First-principles data

tetragonal ordered Ba0.5Ca0.5O in P4/mmm was studied in rigid-ion Morse (force field), where its atomic volume equals 17.5 Å^3/atom. Within PBEsol, monoclinic ordered In0.25Ga0.75P0.75As0.25 in Cm (-2% biaxial strain in the (001) plane) is found to have an electron effective mass m* of 0.11 m_e.